Computed values

Task: estimate the ωB97M-V//ωB97X-D3(BJ) result for the gas-phase dissociation SiCpCl3⁺ → SiCpCl2 + Cl⁺ (remark: not checked against measurements).
Answer: dissociation energy at 0 K 9.43 eV

Q: What does ωB97M-V//ωB97X-D3(BJ) give for Cl atom loss from gas-phase GaClBr₂⁻ to give GaBr₂⁻ (remark: not checked against measurements)?
A: The dissociation energy at 0 K is 2.87 eV.

Q: What does ωB97M-V//ωB97X-D3(BJ) give for the gas-phase dissociation AlCl3(NCMe)⁺ → AlCl3⁺ + MeCN (NCMe: acetonitrile) (remark: not checked against measurements)?
A: The dissociation energy at 0 K is 2.73 eV.

Q: What does ωB97M-V//ωB97X-D3(BJ) give for the gas-phase dissociation MgHCl⁺ → MgCl⁺ + H (remark: not checked against measurements)?
A: The dissociation energy at 0 K is 0.21 eV.

Q: What does ωB97M-V//ωB97X-D3(BJ) give for the gas-phase dissociation RuCp⁺ → Ru⁺ + Cp (remark: not checked against measurements; unsure, as CCSD(T) disagrees; an atom's spin-orbit lowering may be too small)?
A: The dissociation energy at 0 K is 4.47 eV.

Q: What does ωB97M-V//ωB97X-D3(BJ) give for gas-phase bond cleavage in SiF₂Cl⁻ yielding SiFCl + F⁻ (remark: not checked against measurements)?
A: The dissociation energy at 0 K is 3.82 eV.

Task: estimate the ωB97M-V//ωB97X-D3(BJ) result for the gas-phase dissociation SnCl2(OtBu)⁺ → SnCl2 + OtBu⁺ (rearranged) (remark: not checked against measurements; the ion is at best metastable).
Answer: dissociation energy at 0 K -0.76 eV

Task: estimate the ωB97M-V//ωB97X-D3(BJ) result for the gas-phase dissociation Ta(OEt)3⁺ → Ta(OEt)2 + OEt⁺ (rearranged) (remark: not checked against measurements; a ground state's spin is unsure).
Answer: dissociation energy at 0 K 5.37 eV

Q: What does ωB97M-V//ωB97X-D3(BJ) give for gas-phase bond cleavage in IrI₃⁻ yielding IrI₂ + I⁻ (remark: not checked against measurements; a ground state's spin is unsure)?
A: The dissociation energy at 0 K is 2.08 eV.

Task: estimate the ωB97M-V//ωB97X-D3(BJ) result for the gas-phase S-loss channel [MoSF₃]⁺ → [MoF₃]⁺ + S (remark: not checked against measurements).
Answer: dissociation energy at 0 K 4.50 eV

Q: What does ωB97M-V//ωB97X-D3(BJ) give for the gas-phase dissociation Co(OAc)⁺ → Co + OAc⁺ (rearranged) (remark: not checked against measurements)?
A: The dissociation energy at 0 K is 4.41 eV.

Q: What does ωB97M-V//ωB97X-D3(BJ) give for the gas-phase dissociation Sn(OH)(dmap)⁻ (rearranged) → Sn(dmap) + OH⁻ (dmap: 1-dimethylamino-2-propoxo) (remark: not checked against measurements; the ion is at best metastable; a dipole-bound anion wouldn't show in this basis)?
A: The dissociation energy at 0 K is 2.44 eV.

Task: estimate the ωB97M-V//ωB97X-D3(BJ) result for the gas-phase dissociation Se(NEtMe)(OH)⁻ → Se(OH) + NEtMe⁻ (remark: not checked against measurements).
Answer: dissociation energy at 0 K 1.85 eV

Q: What does ωB97M-V//ωB97X-D3(BJ) give for the reaction PtF₂⁺(g) → PtF(g) + F⁺(g) (remark: not checked against measurements)?
A: The dissociation energy at 0 K is 10.42 eV.

Q: What does ωB97M-V//ωB97X-D3(BJ) give for the gas-phase dissociation SiHMe2⁻ → SiMe2 + H⁻ (remark: not checked against measurements)?
A: The dissociation energy at 0 K is 2.91 eV.

Task: estimate the ωB97M-V//ωB97X-D3(BJ) result for the gas-phase dissociation SiCl3(NiPr2)⁻ → SiCl2(NiPr2)⁻ + Cl (remark: not checked against measurements).
Answer: dissociation energy at 0 K 2.54 eV